hydrolysis of the Si-Si bond in SiH₂(OH)-SiF₃ (a cluster model of silicon) in aqueous solution, 3 further explicit waters, in pure water, associative path; DLPNO-CCSD(T)/CBS//B3LYP-D4 plus ωB97M-V/SMD solvation (remark: this method missed its lab check; in ωB97M-V/SMD it lies below a neighboring minimum, so is no barrier from that side); Gibbs free energy change from the isolated reactants to the second transition state (hydrogen transfer) at 25 °C 56.2 kJ/mol; Gibbs energy of the third transition state relative to the separated reactants (Si-Si breaks, 25 °C) 68.4 kJ/mol; ΔG_TS4 relative to the sum of the isolated reactants (transfer of 2 H, T = 25 °C) 44.2 kJ/mol
the aqueous cleavage of the Si-N bond of Si(OH)3-NHSiH3 (a cluster model of silicon nitride) by F⁻, 1 further explicit water, etchant at 1 mol/L, associative path; ωB97M-V/C-PCM//B3LYP-D4 (remark: this method missed its lab check; in ωB97M-V/SMD it lies below a neighboring minimum, so is no barrier from that side; with so few waters the separated reactants lie too high, so the etchant seems too reactive); Gibbs free energy change from the isolated reactants to the second transition state (hydrogen transfer) at 25 °C 35.8 kJ/mol; relative Gibbs energy of TS3 (Si-N scission and H transfer, 25 °C, separated reactants = 0) 36.2 kJ/mol